Simulation summary

## 1L WSe2 contacted by Ca2N
r²SCAN+rVV10 results
unrelaxed separation energy per unit area: 1.38 J/m²
interlayer distance: 2.69 Å
work function Φ of the contact: 3.58 eV
shift of the vacuum level caused by the 2D overlayer: 0.650 eV

## monolayer SnSe2 on Al(100)
r²SCAN+rVV10 results
remark: the sheet didn't stay whole
unrelaxed separation energy per unit area: 5.14 J/m²
interlayer distance: 1.66 Å
work function Φ of the contact: 4.36 eV
shift of the vacuum level caused by the 2D overlayer: 0.720 eV